DFT results

Calculations on ScHOSe in P2_1/m with PBEsol yield a m_e* of 1.16 mₑ.
With PET-OMat-S (machine-learned potential), we obtain for Sr2RhZn in P2_1/m an E_f of -0.3 eV/atom.
With HSE06, we obtain for NpSe in Fm-3m (remark: without LO-TO splitting) a highest phonon wavenumber at q = 0 (without LO–TO splitting) of 194 cm^-1.
Calculations on tungsten phosphide in I4_1md with MS1 yield an E_f of -0.2 eV/atom.
With PBEsol, we obtain for KAlSiO4 in I-4 (-1% biaxial strain in the (001) plane) a calculated minimum vertical band gap of 4.755 eV.
With PBEsol+D3(BJ), we obtain for C4H6O2 in Fdd2 a m_e* of 1.61 mₑ.
Calculations on ZrNiSi2 in Cmcm with HSE06 yield a calculated energy gap of 0.0 eV.
With r²SCAN+rVV10, we obtain for CH4As2O in P-42_1m (at 3 GPa) a hole effective mass (harmonic mean over directions) of 1.321 mₑ.
Calculations on WMo3 in P2/m with r²SCAN yield a density of states within about 0.2 eV of the Fermi energy of 0.528 states/eV per atom and an average Fermi velocity of 7.562 10⁵ m/s.
With r²SCAN+D3(BJ), we obtain for ordered InSe0.5S0.5 in P2_1/m a crystallographic density D_x of 5.020 g/cc, an average nearest-neighbour interatomic distance of 2.558 Å, an a of 6.842 Å, a unit-cell parameter b of 3.952 Å, a c of 8.657 Å and a lattice angle β of the conventional cell of 105.7 degrees.
Calculations on NaBCl4 in Cmcm with LDA yield a mean atomic volume of 22 Å^3/atom.
With rVV10, we obtain for EuRuAs in P4/nmm a crystallographic density D_x of 8.535 g/cc, an average nearest-neighbour interatomic distance of 2.737 Å, an a of 4.241 Å, a c of 7.096 Å and an average distance from the Eu site to its 8 nearest neighbors of 3.164 Å.